Compound  Symmetry  Method  Result
monoclinic Zr2BeAs  P21/m, #11  r²SCAN  mean atoms-in-molecules (AIM) charge on Zr 1.20 e; mean atoms-in-molecules (AIM) charge on Be -0.15 e; mean atoms-in-molecules (AIM) charge on As -2.24 e
hexagonal HoHg2  P6/mmm, #191  r²SCAN  elastic stiffness C11 152 GPa; elastic stiffness C12 72.4 GPa; elastic stiffness C13 44.5 GPa; elastic stiffness C33 93.1 GPa; elastic stiffness C44 27.7 GPa